compound & space group & case & functional & margin from the conduction edge up to the lowest empty d level by G0W0 from HSE06 [eV] \\
\hline
inverse spinel nickel ferrite & Imma & - & spin-polarised G₀W₀@HSE06 & 0.00 \\
CuCrO2 & R-3m & - & spin-polarised G₀W₀@HSE06 & 0.00 \\
Mg4VO5 & I4/mmm & start: HSE06 & spin-polarised G₀W₀@HSE06 & 1.12 \\
spinel iron orthogermanate & - & start: HSE06 & spin-polarised G₀W₀@HSE06 & 1.33 \\